Calculated properties

We ran r2SCAN+rVV10 on the reaction AsH* → As* + H* (decomposition of an adsorbed fragment; the group's H moves to a surface Ge atom that is bonded to its site) bridging neighbouring atoms of two dimers in one row (Ge and Ge) on otherwise clean Si(001)-2×1, with its top layer of Ge (2.36 nm² cell) and found that its change in the slab's outward dipole per supercell on going from the initial surface to the saddle point is -0.03 e Å, its Hirshfeld charge at the TS geometry of the Ge atom taking part in the reaction is 0.01 e, its Hirshfeld charge at the TS geometry of the As atom taking part in the reaction is -0.01 e, its Hirshfeld charge at the TS geometry of the H atom taking part in the reaction is -0.06 e and its Δμ (outward, per cell), adsorbed products minus pre-step surface is -0.13 e Å.
When the reaction Si2H6(g) → SiH3* + SiH3* (dissociative adsorption; SiH3 goes to the In atom and SiH3 to the P atom) at two top atoms that face each other across a trough (bare In and bare P) on clean InP(110) (1.47 nm² cell) is calculated with r2SCAN+rVV10, the change in the slab's outward dipole per supercell on going from the initial surface to the saddle point is -0.03 e Å, the Hirshfeld charge at the TS geometry of the In atom taking part in the reaction is 0.25 e, the Hirshfeld charge at the TS geometry of the P atom taking part in the reaction is -0.21 e and the Δμ (outward, per cell), adsorbed products minus pre-step surface is -0.07 e Å.
We ran r2SCAN+rVV10 on the etch step F2(g) → F (on a further H) + F (on a further Si), with the surface's Si-H parted, which frees HF (the first reaction of F2 near the Si-H end group's bond of (*Si)(*SiH)2SiH) on (110)-oriented silicon in which every top surface atom carries one H atom (1.25 nm² cell) and found that its out-of-plane dipole change per cell with the reaction products still adsorbed (relative to the surface before reaction, positive outwards) is -0.32 e Å.
When the etch step (*O)SiF3 + H(g) → *O• + SiHF3(g) (H• breaking the last Si-O back bond, from the Si side; once the site has reacted with 1 HF) on α-quartz SiO2(0001) at a coverage of 9.7 F nm⁻² (1.44 nm² cell) is calculated with r2SCAN+rVV10, the μ⊥(TS) − μ⊥(initial surface) per cell, positive toward the vacuum is 0.00 e Å and the dipole moment change Δμz per cell (z pointing out of the surface, after minus before the step, any volatile product removed) is 0.04 e Å.
When the etch step (*Ge)2(*GeH)Ge• + HCl(g) → (*Ge)2(*GeH)GeCl + H(g) (the dangling bond taking Cl from HCl) on germanium (100) surface in the 2×1 reconstruction with one hydrogen atom at each end of every dimer (1.28 nm² cell) is calculated with r2SCAN+rVV10, the μ⊥(TS) − μ⊥(initial surface) per cell, positive toward the vacuum is -0.24 e Å, the charge q on the reacting Ge at the TS geometry by Hirshfeld partitioning is 0.09 e, the charge q on the reacting Cl at the TS geometry by Hirshfeld partitioning is -0.14 e, the charge q on the reacting H at the TS geometry by Hirshfeld partitioning is -0.02 e and the dipole moment change Δμz per cell (z pointing out of the surface, after minus before the step, any volatile product removed) is -0.20 e Å.
When the etch step CHF3(g) → CHF2 (on 1 As) + F (on 1 Ga) (CHF3 breaking its C-F bond) on pristine GaAs(110) (1.35 nm² cell) is calculated with r2SCAN+rVV10, the μ⊥(TS) − μ⊥(initial surface) per cell, positive toward the vacuum is 0.03 e Å and the out-of-plane dipole change per cell with the reaction products still adsorbed (relative to the surface before reaction, positive outwards) is -0.25 e Å.
When the reaction Sb(CH3)3(g) → Sb(CH3)2* + CH3* (dissociative adsorption; Sb(CH3)2 goes to the P atom and CH3 to the Ga atom) at the two atoms of one dimer (bare Ga and bare P) on clean mixed-dimer GaP(001)-2×4 (2.36 nm² cell) is calculated with r2SCAN+rVV10, the change in the slab's outward dipole per supercell on going from the initial surface to the saddle point is 0.28 e Å and the Δμ (outward, per cell), adsorbed products minus pre-step surface is 0.45 e Å.